Task: estimate the LDA result for C18H8N4O2 [P21/c, no. 14] (4 GPa).
Answer: calculated Eg (direct) 0.877 eV